Computed values

The (11-20) facet of 2H-gold (8.6 Å thin film) was studied in DFT-HSE06 (remark: doubtful), where its near-Fermi-level density of states (DOS, window half-width ≈ 0.2 eV) equals 0.157 states/eV per atom.
A 2D sheet of NbNiTe5 (space group Cmcm) (1 ML) was studied in HSEsol, where its near-Fermi-level density of states (DOS, window half-width ≈ 0.2 eV) equals 0.222 states/eV per atom.